When the V_Si–B_Si center in zinc blende Si0.5Ge0.5 (chemically ordered alloy) is calculated with HSE06 (remark: B_Si–v_Si can rearrange into a lower defect; another spin is within 0.1 eV), the defect magnetic moment μ in the q = -2 state is 1 Bohr magnetons.

When the (211) surface plane of Fe5Si3 in Im-3m (outermost layer half a plane of Fe2Si2, subsurface Fe3Si) is calculated with r²SCAN, the direction-averaged surface stress (tensile positive) is 1.0 N/m.

When a self-localized electron in HoAsO4 (holmium arsenate) in I4_1/amd is calculated with r²SCAN, the self-trapping energy is 0.77 eV, the energy level below the conduction band minimum is 3.09 eV, the energy cost of the lattice distortion is 2.32 eV and the barrier height for site-to-site hopping is 0.77 eV.

When Sb on Sn's site in kesterite Cu2ZnSnSe4 in I-4 is calculated with HSE06, the (0/+) thermodynamic transition level above the valence band edge is 0.57 eV, the (0/+) thermodynamic transition level below the conduction band edge is 0.42 eV, the (-/0) thermodynamic transition level above the valence band edge is 0.98 eV and the (-/0) thermodynamic transition level below the conduction band edge is 0.01 eV.

We ran r²SCAN+rVV10 with HSE06 band edges on V_In in In6Se7 in P2_1/m (2e site at (0.47, 0.25, 0.77), most favorable growth conditions for the defect) and found that its E_f(q = 0, EF = E_VBM) is 0.04 eV and its E_f(q = -1, EF = E_VBM) is 0.05 eV.

When the (011) surface of CsCuBr3 in C2221 (ending in Br over Cu (out of CuBr), half a plane of Br, Br (out of CuBr) and Br) is calculated with r²SCAN+rVV10, the sphere-integrated magnetisation of the outermost copper atoms is 0.30 Bohr magnetons.

We ran r²SCAN+rVV10 on the (110) surface plane of Na2AuBi in Cmcm (outermost layer half a plane of Na, subsurface Bi) and found that its surface energy σ is 0.41 J m-2.

When the (120) surface plane of NaMoSbO5 in P2_1/c (outermost layer O, subsurface O, Mo, Na, O, O and SbO) is calculated with r²SCAN, the calculated forbidden gap width at the crystal surface is 2.91 eV.

When the (110) surface plane of Mg2RhPt in Fm-3m (outermost layer Mg2RhPt, subsurface Mg2RhPt) is calculated with r²SCAN, the outward relaxation of surface Mg atoms relative to the slab center is 0.11 Å, the outward relaxation of surface Rh atoms relative to the slab center is -0.13 Å and the outward relaxation of surface Pt atoms relative to the slab center is -0.15 Å.

We ran r²SCAN+rVV10 on the (001) surface plane of BaTe2 (barium ditelluride) in Pnma (outermost layer Te, subsurface Te, from the bulk band edges) and found that its conduction band minimum below the vacuum level is 4.70 eV.

We ran r²SCAN on the (101) surface plane of layered perovskite distrontium iridium tetroxide (outermost layer O, subsurface SrO and Ir) and found that its sphere-integrated magnetisation of the outermost iridium atoms is 0.56 Bohr magnetons.

We ran r²SCAN on migration of the Ni_Zn–V_Zn pair in ZnO (zinc oxide) (2- charge state, unpaired electrons: 2) and found that its (0 0 1) in-plane migration barrier is 0.96 eV, its maximum saddle-point energy of jumps in which the solute moves is 0.77 eV and its upper bound on the 3D migration barrier is 1.03 eV.